Crystal  Symmetry  Method  Formation energy per atom [eV per atom]
Ti₄RuFe₃  P4/mmm  r²SCAN  -0.38